{"compound": "Ge-substituted tetragonal ZrO2 (P42/nmc) with a dopant cation fraction of 12.5% and dopant clustering on neighboring sites", "system": "Zr28Ge4O64 periodic cell, no epitaxial constraint, relaxed lattice", "method": "DFT (r2SCAN)", "remark": "not checked against measurements", "shortest lattice parameter of the pseudocubic cell [angstrom]": 5.054, "intermediate axis length of the pseudocubic unit cell [angstrom]": 5.061, "length of the longest pseudocubic cell edge [angstrom]": 5.244}
{"compound": "Si(111), with one H on each top Si atom, then modified (added HF: 2.6 per nm²)", "system": "recoil ejection of SiF3 from the surface, kick along the outward normal to the group SiF3 as a whole, which has 1 Si-Si bond to the surface and whose Si lies 0.65 Å below the highest atom, 1.15 nm² cell at 0 K", "method": "DFT (r2SCAN)", "remark": "this method missed its lab check on differences between elements' cohesive energies", "unrelaxed removal energy of neutral SiF3 (all atoms fixed) [eV]": 3.25}
{"compound": "Ni2Si", "space_group": "Pnma", "system": "Si-rich by 0.2 at.%", "method": "r2SCAN + transition-state theory with r2SCAN vibrations", "remark": "this method missed its lab check on diffusion in compounds; a lower path may exist", "local Arrhenius slope at 300 °C, as an activation energy, of the net-transport (not tracer) diffusivity of Ni in the b direction [eV]": 1.00, "log₁₀ of the b-axis Ni diffusivity for net mass transport (not the tracer diffusivity) in cm²/s at 100 °C": -17.9, "log₁₀ of the b-axis Ni diffusivity for net mass transport (not the tracer diffusivity) in cm²/s at 300 °C": -13.0, "log₁₀ of the b-axis Ni diffusivity for net mass transport (not the tracer diffusivity) in cm²/s at 400 °C": -11.7, "pre-exponential factor of the net-transport (non-tracer) diffusion coefficient of Ni along the b axis [cm²/s]": 6e-05, "activation volume ΔV* of the net-transport diffusion coefficient of Ni along b (not the tracer coefficient) [atomic volumes]": 0.38}
{"compound": "YPd", "space_group": "Cmcm", "system": "r2SCAN-relaxed structure, a < c < b", "method": "DFT (PBEsol)", "a-axis ρ₀λ figure of merit in the constant-mean-free-path approximation [×10⁻¹⁶ Ω m²]": 12.4, "b-axis ρ₀λ figure of merit in the constant-mean-free-path approximation [×10⁻¹⁶ Ω m²]": 22.3, "ρ₀λ product along c (constant mean free path approximation) [×10⁻¹⁶ Ω m²]": 8.71, "resistivity-mean free path product ρλ in the constant-λ approximation (from the orientationally averaged conductivity) [×10⁻¹⁶ Ω m²]": 12.5}
{"compound": "the gas-phase dissociative ionization e⁻ + HfMeF → HfF + CH3⁺ + 2 e⁻", "method": "ωB97M-V//ωB97X-D3(BJ)", "remark": "not checked against measurements; the spin-orbit correction may lower a closed shell slightly too much", "E_th (thermochemical, 0 K) [eV]": 12.65}
{"compound": "an O vacancy with added NH near the interface of HfO2/SiO2 on Si0.75Ge0.25(001) strained to Si", "system": "0.1 Å into the amorphous SiO2 from interface 1, the upper (001) face of Si0.75Ge0.25 against SiO2", "method": "HISS", "remark": "one site in one model; not checked against measurements", "passivation reaction energy (negative if exothermic) exchanging atoms with N2 molecules and H2 molecules (Fermi level at mid-gap of Si0.75Ge0.25) [eV]": -2.12, "passivation reaction energy (negative if exothermic) from NH3, releasing H2 (Fermi level at mid-gap of Si0.75Ge0.25) [eV]": -0.89}
{"compound": "Mo_Si in MoSi2(112) (tetragonal phase, Si termination, depth 2.5 Å)", "method": "BEEF-vdW on rescaled rev-vdW-DF2 geometries", "remark": "the same calculation in rev-vdW-DF2 missed its lab check on pure metals", "E_f(Mo_Si) with respect to solid Mo and Si [eV]": 1.91, "ΔE_seg (this site minus the equivalent site at 4.4 Å depth) [eV]": -0.34}
{"compound": "diamond-cubic Ge", "space_group": "Fd-3m", "system": "Cu on Ge's site, in its lowest form at each charge", "method": "hybrid DFT (HSE06)", "relaxation volume of the defect with charge -2, electron chemical potential at the VBM [Å3]": -1.0, "Ω_rel for q = -2 with E_F at the conduction-band minimum [Å3]": -17.2, "min. slope of formation energy vs. (001) biaxial tensile strain across orientational variants of the defect, q = -2, E_F = VBM [meV/%]": -60, "maximum dE_f/dε over defect orientations for biaxial tensile strain in the (001) plane, q = -2, E_F at the VBM [meV/%]": 39, "lowest slope of formation energy vs. tensile strain among defect orientations, uniaxial stress along [110], charge -2, Fermi level at the valence band maximum [meV/%]": -30, "formation energy change per unit tensile strain under [110] uniaxial stress, highest value over orientations, q = -2, E_F at the valence band maximum [meV/%]": 19}